DFT results

bare W(110) surface, reaction Hf(MeCp)2Me2 → Hf(MeCp)Me2* + MeCp* (Hf(MeCp)2Me2 = dimethylbis(methylcyclopentadienyl)hafnium) at a full inhibitor layer of bis(dimethylamino)dimethylsilane (bound by SiMe2(NMe2)2 → SiC4H12N* + C2H6N*; 1.3 per nm²), 1.48 nm² supercell, gas pressure 10 Pa; transition-state theory on rev-vdW-DF2//r²SCAN+rVV10 (remark: not checked against measurements; from a constrained structure, not a true saddle; the inhibitors move aside, over an unknown barrier; with estimated vibrations); log10(k/s⁻¹) from the adsorbed state at 250 °C -31.8
bare Ru(0001) surface, H2 adsorbed on a full inhibitor layer of methanethiol (bound by MeSH → CH3S* + ½ H2; 6.3 per nm²), 1.57 nm² supercell, gas pressure 10 Pa; transition-state theory on optB88-vdW//r²SCAN+rVV10 (remark: r2SCAN+rVV10 missed its lab check on layers' densities and losses); log10 of the fractional coverage of physisorbed or chemisorbed intact molecules in equilibrium with the gas at 250 °C, not counting reactions -9.4
($\bar{1}$11) facet of monoclinic HfO$_2$ bearing 2.3 terminal and 2.3 bridging hydroxyl (OH) groups per square nanometer, reaction O-H* + MoO2Cl2 → O-MoO2Cl* + HCl at a full inhibitor layer of butanethiol (bound by BuSH + OH* → C4H9S* + H2O; 3.8 per nm²), less one molecule per cell,, lateral cell area: 1.31 nm²; r²SCAN+rVV10 (remark: not checked against measurements); reaction energy from the separated reactants to the separated products -0.04 eV
amorphous Si$_3$N$_4$ with surface densities of 4.3 NH$_2$ and 4.3 NH per nm², tetrakis(dimethylamido)hafnium adsorbed on a full inhibitor layer of 1,2-ethanedithiol (bound by ethanedithiol + NH2* → C2H5S2* + NH3; 3.4 per nm²), less one molecule per cell,, lateral cell area: 1.16 nm²; r²SCAN+rVV10 (remark: not checked against measurements; one patch of a glass that a learned potential made; the reference layer relaxed to a lower form; the slab has a lower form); molecular E$_{ads}$, negative for exothermic adsorption -0.97 eV
a-SiO$_2$ with a surface OH coverage of 4.1 per nm², reaction O-H* + NiCp2 → O-Ni(C5H5)* + CpH (NiCp2 = bis(cyclopentadienyl)nickel) at a full inhibitor layer of (dimethylamino)trimethylsilane (bound by SiMe3(NMe2) + H* → SiC3H9* + C2H7N; 2.8 per nm²), less one molecule per cell,, 1.45 nm² supercell, gas pressure 10 Pa; transition-state theory on rev-vdW-DF2//r²SCAN+rVV10 (remark: not checked against measurements; one patch of a glass that a learned potential made; the slab has a lower form; with estimated vibrations); lg(r$_{net}$ / s⁻¹) per site, competing pathways excluded, T = 150 °C -9.3; lg(r$_{net}$ / s⁻¹) per site, competing pathways excluded, T = 250 °C -7.6; lg(r$_{net}$ / s⁻¹) per site, competing pathways excluded, T = 350 °C -6.4
clean TiN(100) surface, reaction Ru(acac)2(CO)2 → C12H13O6Ru* + H* (by C-H scission, with the H going to the surface's N; Ru(acac)2(CO)2 = bis(acetylacetonato)dicarbonylruthenium) at a full inhibitor layer of butanethiol (bound by BuSH → C4H9S* + ½ H2; 5.6 per nm²), less one molecule per cell,, lateral cell area: 1.78 nm²; rev-vdW-DF2//r²SCAN+rVV10 (remark: not checked against measurements; from a constrained structure, not a true saddle; its electronic state is in doubt; the reference layer relaxed to a lower form); activation barrier relative to the adsorbed state 5.01 eV
bare Co(0001) surface, reaction Mo(PhEt)2 → Mo(PhEt)* + PhEt* (Mo(PhEt)2 = bis(ethylbenzene)molybdenum), 1.47 nm² supercell, gas pressure 10 Pa; transition-state theory on r²SCAN+rVV10 (remark: this method missed its lab check on sticking probabilities; from a constrained structure, not a true saddle; with estimated vibrations); log10 of the back-reaction rate constant in s⁻¹ at 250 °C -0.2
amorphous MoO3 with 4.1 OH per nm² (a model of molybdenum's native oxide), H2 adsorbed on a full inhibitor layer of bis(dimethylamino)dimethylsilane (bound by SiMe2(NMe2)2 + H* → SiC4H12N* + C2H7N; 2.0 per nm²), 1.46 nm² cell; optB88-vdW//r²SCAN+rVV10 (remark: r2SCAN+rVV10 missed its lab check on layers' densities and losses; one patch of a glass that a learned potential made); molecular E$_{ads}$, negative for exothermic adsorption -0.19 eV